According to r²SCAN+rVV10, SnClF [Pnma, #62] has a calculated density of 4.16 g/cc, an E_hull (compound itself excluded from the hull) of 28 meV per atom and a cohesive energy per atom of 3.72 eV/atom.

At the r2SCAN meta-GGA level, beta-LiPb [Pm-3m, #221] shows a calculated density of 8.01 g/cc, an E_hull (compound itself excluded from the hull) of -42 meV per atom, a cohesive energy per atom of 2.52 eV/atom and a DOS(EF) of 0.32 per eV per atom.

According to r²SCAN+D4, rhombohedral Sb2Te3 [R-3m] has a calculated density of 6.19 g/cc and an E_hull (compound itself excluded from the hull) of -29 meV per atom. When it is measured, the density is 6.5 g/cm³ (rhombohedral).

At the r²SCAN+U level, Mn3CrO8 [P1, #1] shows a calculated density of 4.19 g/cc.

According to r2SCAN meta-GGA, Cr2SiO4 [Fddd, #70] has a calculated density of 4.27 g/cc, an E_hull (compound itself excluded from the hull) of 113 meV per atom and a cohesive energy per atom of 5.63 eV/atom.

According to r2SCAN meta-GGA, CaLa3C [Pm-3m] has a calculated density of 4.84 g/cc, a cohesive energy per atom of 4.28 eV/atom and a DOS(EF) of 1.27 per eV per atom.

According to r2SCAN meta-GGA, EuTiN2 [Pmmn, #59] has a calculated density of 6.85 g/cc, an E_hull (compound itself excluded from the hull) of -138 meV per atom, a cohesive energy per atom of 5.77 eV/atom and a DOS(EF) of 0.26 per eV per atom.

At the r²SCAN+rVV10 level, wolframite-type MnReO4 shows a calculated density of 7.67 g/cc, an E_hull (compound itself excluded from the hull) of 36 meV per atom, a cohesive energy per atom of 5.67 eV/atom and a DOS(EF) of 0.31 per eV per atom.

At the r2SCAN meta-GGA level, Zr3Ni3Zn3H2 [P-62m, #189] shows a calculated density of 7.52 g/cc, a cohesive energy per atom of 4.10 eV/atom and a DOS(EF) of 0.71 per eV per atom.

According to r2SCAN meta-GGA, MgThS3 [Pnma, #62] has a calculated density of 5.44 g/cc, an E_hull (compound itself excluded from the hull) of 32 meV per atom and a cohesive energy per atom of 5.33 eV/atom.

According to DFT (PBE), LiCrVCl6 [P-31c] has a calculated density of 2.98 g/cc, an E_hull (compound itself excluded from the hull) of 80 meV per atom and a cohesive energy per atom of 3.46 eV/atom.

According to r2SCAN meta-GGA, Ir3AsS4 [C2, #5] (non-spin-polarized) has a calculated density of 10.00 g/cc and a cohesive energy per atom of 5.01 eV/atom.